Simulation summary

According to HSE06, a (11-20)-oriented TaTi3C2N2 surface (R-3m) (6.1 Å film) has a work function of 3.75 eV.